an O vacancy with added 2 Cl near the interface of amorphous Al2O3 on amorphous InGaZnO4, 0.2 Å into the amorphous InGaZnO4 from interface 1
functional: r²SCAN
remark: one site in one model; the glass itself may hold the carrier; the same calculation in HSE06 missed its lab check
Fermi level above the amorphous InGaZnO₄ VBM at which charge states +2 and 0 have equal formation energy: 0.50 eV

V_O + 2 N (replacing 2 O beside the vacancy) near the a-InGaZnO₄/a-SiO₂ interface (model no. 2), 6.6 Å from interface 1 on the amorphous InGaZnO₄ side
functional: TASK
remark: one site in one model; the defect moves or rebonds away from this site; includes a wider rearrangement of the stack; an unsure charge correction; the same calculation in HSE06 missed its lab check
Fermi level above the amorphous InGaZnO₄ VBM at which charge states +4 and +3 have equal formation energy: 1.15 eV
Fermi level above the amorphous InGaZnO₄ VBM at which charge states +4 and +2 have equal formation energy: 1.13 eV

oxygen vacancy near the a-HfO₂/a-InGaZnO₄ interface, 1.8 Å deep in the a-HfO₂ layer measured from interface 2, bonded to 3 Hf
functional: HSE06
remark: one site in one model; one charge is only metastable; the defect moves or rebonds away from this site; the carrier is trapped on other atoms nearby; not converged with the cell's size; a lower structure may be missing; this method missed its lab check
Fermi level above the amorphous InGaZnO₄ VBM at which charge states +2 and 0 have equal formation energy: 4.20 eV
conduction band minimum of amorphous InGaZnO₄ minus the (+2/0) charge transition level: -1.58 eV
Fermi level above the amorphous HfO₂ VBM at which charge states +2 and 0 have equal formation energy: 3.72 eV
conduction band minimum of amorphous HfO₂ minus the (+2/0) charge transition level: 1.84 eV